DFT results

Q: What does PBE give for LaCr3O6 (R3)?
A: The volume is 11.1 Å³/atom.